DFT results

- trigonal HfZrVSe6 [P3m1], two-dimensional (2D) nanosheet, 2 ML: LDA near-Fermi-level density of states (DOS, window half-width ≈ 0.2 eV) 0.575 states/eV per atom, spin polarization around the Fermi energy 48.68 %, largest local spin magnetic moment μ_spin 1.640 Bohr magnetons
- Pd, (10-10) slab, thickness ~14 Å, Rh replacing the outermost Pd atoms: GGA-PBE near-Fermi-level density of states (DOS, window half-width ≈ 0.2 eV) 2.152 states/eV per atom, spin polarization around the Fermi energy -3.27 %
- tetragonal NiRu [P4/mmm], (110) slab, t_film = 10.9 Å: GGA-PBEsol near-Fermi-level density of states (DOS, window half-width ≈ 0.2 eV) 1.509 states/eV per atom
- cubic Li2AgGe [Fm-3m], (110) slab, t_film = 4.4 Å: LDA near-Fermi-level density of states (DOS, window half-width ≈ 0.2 eV) 0.458 states/eV per atom
- TiNbC2 [R-3m], (11-20) surface, 9.3 Å film: GGA-PBE near-Fermi-level density of states (DOS, window half-width ≈ 0.2 eV) 0.360 states/eV per atom
- tetragonal MoNi [P4/mmm], (110) slab, t_film = 5.5 Å: GGA-PBE near-Fermi-level density of states (DOS, window half-width ≈ 0.2 eV) 1.232 states/eV per atom
- CaAg [Cmcm], (001) surface, 18.3 Å film: LDA near-Fermi-level density of states (DOS, window half-width ≈ 0.2 eV) 0.555 states/eV per atom
- orthorhombic CaGa [Cmcm]: PW91 near-Fermi-level density of states (DOS, window half-width ≈ 0.2 eV) 0.466 states/eV per atom
- monoclinic TiTaAl4 [P2/m], (100) slab, t_film = 12.1 Å: r²SCAN near-Fermi-level density of states (DOS, window half-width ≈ 0.2 eV) 0.408 states/eV per atom
- orthorhombic Fe2Co2PtNi [Amm2], (010) slab, t_film = 7.3 Å: GGA-PBEsol near-Fermi-level density of states (DOS, window half-width ≈ 0.2 eV) 1.063 states/eV per atom, spin polarization around the Fermi energy -64.76 %, largest local spin magnetic moment μ_spin 2.924 Bohr magnetons
- Ru, (0001) film, about 11 Å thick, with Mo for the outermost Ru: LDA (VWN) near-Fermi-level density of states (DOS, window half-width ≈ 0.2 eV) 1.152 states/eV per atom
- rhombohedral Au6Cu [R-3m], (11-20) slab, t_film = 5.8 Å: GGA-PBEsol (remark: doubtful) near-Fermi-level density of states (DOS, window half-width ≈ 0.2 eV) 0.297 states/eV per atom